Computed values

r²SCAN+rVV10 predicts that the etch step *TiBr2 + *Br → TiBr3(g) (the Ti is an adatom, and takes Br from the terrace) on Ti(0001) with 3.4×10¹⁴ cm⁻² Br adsorbed on the terrace (1.19 nm² surface cell) (remark: not checked against measurements; a higher saddle may lie on the way; r2SCAN+rVV10's magnetism here may be an artefact; the open-shell product is less sure) has a highest overall barrier between any state and a later state, with the desorption step counted of 5.17 eV.

r²SCAN+rVV10 on rescaled rev-vdW-DF2 geometries gives inward diffusion of N at the Si-terminated tetragonal WSi2(112) surface (the most weakly bound atom of an adsorbed layer of 4.8 N atoms/nm² (4 per cell), with the others left on the surface, from its most stable site on the surface to that up to 2.15 Å deep) (remark: not checked against measurements; the saddle leads to a state with a displaced host atom) a ZPE-uncorrected overall barrier of 2.05 eV.

BEEF-vdW on rescaled rev-vdW-DF2 geometries predicts that inward diffusion of S at the Si-terminated NiSi2(111) surface (2.0 S atoms/nm², from its most stable site on the surface to that up to 2.58 Å deep) (remark: not checked against measurements; the saddle leads to a state with a displaced host atom) has a ZPE-uncorrected overall barrier of 3.88 eV.

HSE06-D3(BJ)//r²SCAN+rVV10 gives the reaction O-Zr(NMe2)3* + OH → O-Zr(NMe2)2(NMeCH2)* + H2O (hydrogen abstraction by a radical; following O-H* + Zr(NMe2)4 → O-Zr(NMe2)3* + HNMe2; the grafted Zr is bonded to one O and one OH of the surface) on α-cristobalite SiO2(101) surface with a single-silanol density of 4.9 nm⁻² (1.63 nm² surface cell) (remark: not checked against measurements; no saddle was found; the starting surface has a lower form) an energetic span δE, max(E_j − E_i) with state j after state i, desorption included of 0.21 eV.

RPBE//r²SCAN+rVV10 gives the ligand transfer F* + Zn(acac)2 → acac* + ZnF(acac), which hands acac to a top Zn atom (originally bonded to 4 F and 1 O) on fluorinated ZnO(10-10) in the wurtzite structure, 11.9×10¹⁴ F/cm² (1.34 nm² surface cell) (remark: r2SCAN+rVV10 missed its lab check on barriers; a higher saddle may lie on the way; a lower path may exist; a more strongly bound state lies off this path; the saddle may be that of another motion; the surface is metastable, as it has a lower form) a highest overall barrier between any state and a later state, with the desorption step counted of 1.71 eV.

rev-vdW-DF2 gives inward H diffusion at W(100) (θ_H = 1.2 atoms/nm², lowest surface minimum → lowest subsurface minimum ≤ 2.15 Å deep) (remark: this method missed its lab check) a ZPE-uncorrected overall barrier of 1.65 eV, a barrier zero-point correction ΔZPE of 0.03 eV and a pre-exponential factor at 300 °C of 7.6e+12 s⁻¹.

BEEF-vdW on rescaled rev-vdW-DF2 geometries gives inward diffusion of Cl at the Mo/Si-terminated tetragonal MoSi2(110) surface (1.9 Cl atoms/nm², from its most stable site on the surface to that 2.15 to 4.3 Å deep) (remark: not checked against measurements; a lower route may have been missed; the saddle leads to a state with a displaced host atom) a ZPE-uncorrected overall barrier of 9.95 eV.

HSE06-D3(BJ)//r²SCAN+rVV10 gives the reaction Si-H* + Ta(OEt)5 → Si-Ta(OEt)4* + EtOH (ligand exchange on a hydrogen-ended surface) on H/Si(100)-(2×1) with one H at each end of every dimer (1.18 nm² supercell) (remark: not checked against measurements) an overall barrier height including desorption, max(E_j − E_i) over all states i and later states j of 1.02 eV.

r²SCAN+rVV10 on rescaled rev-vdW-DF2 geometries gives inward O diffusion at Rh(111) (O overlayer of areal density 14.2 nm⁻² (8 atoms per cell), most weakly held atom penetrating from its optimal site no more than 2.15 Å beneath the surface to its optimal site 2.15 to 4.3 Å beneath it, remainder left adsorbed) (remark: not checked against measurements; the slab may have a lower magnetic state) a ZPE-uncorrected overall barrier of 1.79 eV.

BEEF-vdW on rescaled rev-vdW-DF2 geometries predicts that inward diffusion of N at the Si-terminated (021) facet of C49-TiSi2 (axes a < c < b, the most weakly bound atom of an adsorbed layer of 4.9 N atoms/nm² (4 per cell), with the others left on the surface, from its most stable site on the surface to that up to 2.37 Å deep) (remark: not checked against measurements; the real surface would probably be partly covered by its own adatoms) has a ZPE-uncorrected overall barrier of 1.46 eV.

rev-vdW-DF2 predicts that outward diffusion of H at the ferromagnetic Ni(111) surface (H coverage 10.5 atoms/nm² (5 per cell), most weakly bound atom moving from its most stable subsurface site (depth ≤ 2.15 Å) to its most stable surface site, the rest staying adsorbed) (remark: not checked against measurements) has a ZPE-uncorrected overall barrier of 0.23 eV, a barrier zero-point correction ΔZPE of 0.06 eV and a pre-exponential factor at 300 °C of 8.1e+12 s⁻¹.

r²SCAN+rVV10 predicts that the etch step *OH + *OH → *O + H2O(g) (H2O forming from OH and a neighbouring OH; once the site has reacted with 2 HBr) on pristine bixbyite In2O3(111) (1.78 nm² surface cell) (remark: not checked against measurements; a better way to the gas may need less; the initial surface may have a lower form) has a maximum energy increase from any state to any later state along the reaction path, counting desorption of 2.84 eV.

r²SCAN+rVV10 predicts that the ligand transfer F* + SiCl3(CH3) → Cl* + SiFCl2(CH3), which hands Cl to a top Al atom (originally bonded to 5 F) on alpha-AlF3 (01-12), 5-fold coordinated site (1.92 nm² surface cell) (remark: this method missed its lab check on barriers; a more strongly bound state lies off this path; the ligand ends on another atom) has a highest overall barrier between any state and a later state, with the desorption step counted of 0.69 eV.

HSE06-D3(BJ)//r²SCAN+rVV10 gives the ligand transfer F* + Al(C2H5)3 → C2H5* + AlF(C2H5)2, which hands C2H5 to a top In atom (originally bonded to 6 F) on InF3(01-12) slab (1.17 nm² surface cell) (remark: r2SCAN+rVV10 missed its lab check on barriers; a lower path may exist; a more strongly bound state lies off this path; the saddle may be that of another motion) a highest overall barrier between any state and a later state, with the desorption step counted of 1.63 eV.

r²SCAN+rVV10 on rescaled rev-vdW-DF2 geometries predicts that inward B diffusion at the δ-Ni2Si(100) surface with Ni termination (b < a < c setting, B coverage 1.9 nm⁻², lowest-energy site ≤ 2.15 Å deep → lowest-energy site 2.15–4.3 Å deep) (remark: not checked against measurements; a whole plane shifted sideways, so it may depend on the slab's size) has a ZPE-uncorrected overall barrier of 2.40 eV.

r²SCAN+rVV10 predicts that the reaction O-H* + VO(OiPr)3 → O-VO(OiPr)2* + iPrOH (first ligand exchange) on hydroxylated monoclinic HfO2(-111) surface with terminal and bridging OH densities of 2.3 and 2.3 nm⁻², respectively (1.31 nm² surface cell) (remark: this method missed its lab check on barriers; includes a rearrangement after desorption) has an energetic span δE, max(E_j − E_i) with state j after state i, desorption included of 0.46 eV.

RPBE//r²SCAN+rVV10 predicts that the ligand transfer F* + AlCl(CH3)2 → CH3* + AlFCl(CH3), which hands CH3 to a top Al atom (originally bonded to 2 O and 2 F) on fluorinated alpha-Al2O3(0001), 10.2 F/nm² (1.37 nm² surface cell) (remark: r2SCAN+rVV10 missed its lab check on barriers; a higher saddle may lie on the way; a more strongly bound state lies off this path; the starting site has a lower form) has a highest overall barrier between any state and a later state, with the desorption step counted of 0.70 eV.

ωB97M-V//r²SCAN+rVV10 gives the reaction O-H* + Hf(NEtMe)4 → O-Hf(NEtMe)3* + HNEtMe (first ligand exchange) on hydroxylated monoclinic ZrO2(-111) with 2.3 singly coordinated (terminal) OH, 2.3 bridging OH and 2.3 H2O per nm² (1.33 nm² surface cell) (remark: r2SCAN+rVV10 missed its lab check on barriers; a higher saddle may lie on the way; the path ends above the lowest product, and the step's own rise may be far lower; the saddle covers only a later part of the step) an energetic span δE, max(E_j − E_i) with state j after state i, desorption included of 0.64 eV.

rev-vdW-DF2//r²SCAN+rVV10 predicts that the reaction N-AlMeCl* + H → N-AlMe* + HCl (ligand's removal by a hydrogen atom; following N-H* + AlMe2Cl → N-AlMeCl* + CH4; the grafted Al is bonded to one N and one NH2 of the surface) on AlN(10-10), with one NH2 on each top Al and one H on each top N (0.93 nm² cell) (remark: not checked against measurements; a lower path may exist; includes a rearrangement after desorption; no saddle was found) has an overall barrier height including desorption, max(E_j − E_i) over all states i and later states j of 0.86 eV.

RPBE//r²SCAN+rVV10 predicts that the etch step *Sr + *OH + HF(g) + HF(g) → *Sr-F + HF(g) + H2O(g) (HF turning OH into H2O, with a second HF as the proton's relay, with its F going to Sr) on tetragonal-phase SrTiO3(001), SrO-terminated and hydroxylated (3.3 Sr–OH–Sr bridges and 3.3 lattice OH per nm²) (1.21 nm² surface cell) (remark: not checked against measurements; a better way to the gas may need less; no saddle was found; other bonds change too; the surface is metastable, as it has a lower form) has a highest overall barrier between any state and a later state, with the desorption step counted of 1.72 eV.

r²SCAN+rVV10 predicts that the etch step *RuCl + *Cl → RuCl2(g) (the Ru is an adatom, and takes Cl from the terrace) on RuAl(110) with a terrace Cl coverage of 1.0 nm⁻² (1.00 nm² surface cell) (remark: not checked against measurements; a higher saddle may lie on the way; a lower path may exist; its electronic state is in doubt; r2SCAN+rVV10's magnetism here may be an artefact; the open-shell product is less sure) has a highest overall barrier between any state and a later state, with the desorption step counted of 4.82 eV.

r²SCAN+rVV10 gives the reaction O-Ti(OtBu)3* + H2O → O-Ti(OH)(OtBu)2* + tBuOH (co-reactant's ligand exchange; following O-H* + Ti(OtBu)4 → O-Ti(OtBu)3* + tBuOH; the grafted Ti is bonded to one O and one OH of the surface) on hydroxylated anatase TiO2(001) with 4.7 terminal OH/nm² (1.28 nm² surface cell) (remark: this method missed its lab check on barriers; the path ends above the lowest product, and the step's own rise may be far lower) an energetic span δE, max(E_j − E_i) with state j after state i, desorption included of 1.18 eV.

r²SCAN+rVV10 gives the ligand transfer F* + SiHCl3 → Cl* + SiHFCl2, which hands Cl to a top La atom (originally bonded to 9 F) on LaF3(0001) (1.33 nm² cell) (remark: this method missed its lab check on barriers; a higher saddle may lie on the way; a more strongly bound state lies off this path; other bonds change too) a highest overall barrier between any state and a later state, with the desorption step counted of 0.52 eV.

RPBE//r²SCAN+rVV10 gives the reaction O-H* + Zr(NEtMe)4 → O-Zr(NEtMe)3* + HNEtMe (first ligand exchange) on non-crystalline InGaZnO4 bearing 6.9 surface OH groups per nm² (1.16 nm² supercell) (remark: r2SCAN+rVV10 missed its lab check on barriers; no saddle was found; one patch of a glass that a learned potential made; the barrier from the intact adsorbed state is unknown; the path is probably at a poor site) an overall barrier height including desorption, max(E_j − E_i) over all states i and later states j of 0.37 eV.

RPBE//r²SCAN+rVV10 predicts that the ligand transfer F* + Ti(NMe2)4 → NMe2* + TiF(NMe2)3, which hands NMe2 to a top Hf atom (originally bonded to 6 F) on HfF4(100) slab (1.52 nm² surface cell) (remark: r2SCAN+rVV10 missed its lab check on barriers; a higher saddle may lie on the way; a lower path may exist; a more strongly bound state lies off this path) has a highest overall barrier between any state and a later state, with the desorption step counted of 0.56 eV.

BEEF-vdW on rescaled rev-vdW-DF2 geometries predicts that chlorine outdiffusion at the copper (100) surface (1.7 Cl/nm², subsurface (2.15–4.3 Å) → surface, most stable sites) (remark: not checked against measurements; metastable, as a structure with a displaced host atom lies over 1 eV lower; a lower route may have been missed; the saddle leads to a state with a displaced host atom) has a ZPE-uncorrected overall barrier of 0.08 eV.

rev-vdW-DF2//r²SCAN+rVV10 gives the etch step *Ga + *OH + HCl(g) + H2O(g) → *Ga-Cl + H2O(g) + H2O(g) (HCl turning OH into H2O, with H2O as the proton's relay) on GaAs(110), with one OH on each top Ga and one H on each top As (1.35 nm² cell) (remark: not checked against measurements; a better way to the gas may need less; a higher saddle may lie on the way; a lower path may exist; the saddle covers only a later part of the step; the saddle may be that of another motion; the surface is metastable, as it has a lower form) a highest overall barrier between any state and a later state, with the desorption step counted of 1.25 eV.

r²SCAN+rVV10 gives the etch step *IrF5 + *F → IrF6(g) (the Ir is an adatom, and takes F from the terrace) on Ir(111) with 8.8×10¹⁴ cm⁻² F adsorbed on the terrace (1.02 nm² surface cell) (remark: not checked against measurements; a lower path may exist; the open-shell product is less sure; the path was followed in a higher electronic state) a highest overall barrier between any state and a later state, with the desorption step counted of 3.09 eV.

r²SCAN+rVV10 on rescaled rev-vdW-DF2 geometries predicts that Si diffusing inward at the Al-terminated γ-TiAl(110) surface (indices of the four-atom cell, 1.5 Si atoms/nm², from its most stable site on the surface to that up to 2.15 Å deep) (remark: not checked against measurements; the slab may have a lower magnetic state; metastable, as a structure with a displaced host atom lies lower; a whole plane shifted sideways, so it may depend on the slab's size; a lower route may have been missed; the saddle leads to a state with a displaced host atom) has a ZPE-uncorrected overall barrier of 2.13 eV.

rev-vdW-DF2 predicts that phosphorus outdiffusion at the niobium (110) surface (1.6 P/nm², subsurface (2.15–4.3 Å) → surface, most stable sites) (remark: not checked against measurements) has a ZPE-uncorrected overall barrier of 1.48 eV, a barrier zero-point correction ΔZPE of -0.02 eV and a pre-exponential factor at 300 °C of 7.1e+12 s⁻¹.

HSE06-D3(BJ)//r²SCAN+rVV10 gives the etch step (*Ge)SiF3 + F(g) → *Ge• + SiF4(g) (F• breaking the last Si-Ge back bond, from the Si side) on Ge(111) with one H on each top Ge atom (1.25 nm² surface cell) (remark: this method missed its lab check on barriers; its electronic state is in doubt; no saddle was found; semilocal DFT tends to lower or remove radicals' barriers) a highest overall barrier between any state and a later state, with the desorption step counted of 0.24 eV.

rev-vdW-DF2//r²SCAN+rVV10 predicts that the reaction N-H* + ZrCl4 → N-ZrCl3* + HCl (first ligand exchange) on beta-Si3N4 (0001) surface, 6.0 NH2/nm² + 6.0 NH/nm² (1.50 nm² surface cell) (remark: r2SCAN+rVV10 missed its lab check on barriers; a higher saddle may lie on the way; other bonds change too; the path ends above the lowest product, and the step's own rise may be far lower) has an energetic span δE, max(E_j − E_i) with state j after state i, desorption included of 1.29 eV.